Calculated properties

1. Hg0.4375Zn0.5625S0.25Te0.75/MgS on Zn0.52Cd0.48Se(001): HSE06 + spin-orbit coupling conduction band step from Hg0.4375Zn0.5625S0.25Te0.75 to MgS 1.31 eV, valence band step from MgS to Hg0.4375Zn0.5625S0.25Te0.75 2.39 eV, calculated Eg(Hg0.4375Zn0.5625S0.25Te0.75) 0.589 eV, calculated Eg(MgS) 4.29 eV
2. Fm-3m NaCl(110) on P21/c LaTaO4(001), fit 2: r2SCAN+rVV10 ideal work of separation 0.943 J/m2, minimum distance across the interface d_min 2.32 Å, interfacial dipole energy 0.514 eV